Task: estimate the hybrid DFT (HSE06) result for Rb3Ag3As2 (R-3m).
Answer: theoretical bandgap energy 1.93 eV

Task: estimate the DFT (r2SCAN) result for Co2Si (Pnma).
Answer: shear modulus μ 118 GPa and elastic modulus (E) 303 GPa
As measured, it has a Young's modulus of 150 GPa.

Q: What does DFT (r2SCAN) give for the nickel iron chromium oxide NiFe2CrO6 (R3)?
A: The maximum on-site magnetic moment is 3.71 μB, the saturation magnetisation μ_0M_s is 0.00 T, the unsigned degree of spin polarisation at EF is 100 % and the energy gain of the FM state over the most stable alternative spin configuration is -171 meV per magnetic atom.

Task: estimate the DFT (r2SCAN) result for the tantalum vanadium silicide TaVSi (Pnma).
Answer: volume per atom 14.5 Å^3/atom

Q: What does hybrid DFT (HSE06) give for KAuSe (P-6m2)?
A: The theoretical bandgap energy is 0.00 eV.

Task: estimate the DFT (r2SCAN) result for the Y-Mn-Ga compound YMn8Ga4 (I-4m2) (remark: the magnetic order is undecided).
Answer: magnetization M 0.00 μB/atom

Q: What does DFT (r2SCAN) give for the potassium copper sulfide K2Cu9S6 (P-31m)?
A: The calculated density is 3.35 g/cm^3, the energy above the convex hull of competing phases is 64 meV atom⁻¹, the E_coh is 3.64 eV per atom and the N(EF) is 0.35 per eV per atom.

Q: What does r2SCAN+U+rVV10 give for Mn2Cl5 (Cc)?
A: The formation enthalpy is -1.37 eV per atom.

Task: estimate the DFT (r2SCAN) result for the lithium beryllium aluminum oxide LiBe3AlO5 (P6_3mc).
Answer: theoretical bandgap energy 8.15 eV

Task: estimate the DFT (r2SCAN) result for LiCaYF6 (P-6).
Answer: magnetization M 0.00 μB/atom

Q: What does DFT (r2SCAN) give for the gadolinium osmium boride GdOsB4 (Pbam) (remark: the magnetic order is undecided)?
A: The maximum on-site magnetic moment is 6.93 μB, the saturation magnetisation μ_0M_s is 0.00 T, the unsigned degree of spin polarisation at EF is 0.0 % and the energy gain of the FM state over the most stable alternative spin configuration is -3 meV per magnetic atom.

Q: What does DFT (r2SCAN) give for the tin rhenium oxide SnRe2O6 (C2/m)?
A: The calculated density is 9.86 g/cm^3, the energy above the convex hull of competing phases is 51 meV atom⁻¹ and the E_coh is 5.60 eV per atom.

Q: What does r2SCAN+rVV10 give for CsBa2I5 (P21/c)?
A: The formation enthalpy is -2.04 eV per atom.

Task: estimate the DFT (PBE) result for the lanthanum rhodium germanide LaRhGe (P4/nmm).
Answer: volume per atom 22.2 Å^3/atom

Task: estimate the r2SCAN+U result for the lithium iron oxide Li3Fe2O6 (Fdd2).
Answer: theoretical minimum vertical gap between the valence and conduction bands 0.69 eV

Q: What does r2SCAN+rVV10 give for the Mn-Ni compound MnNi (C2/m)?
A: The formation enthalpy is -0.01 eV per atom.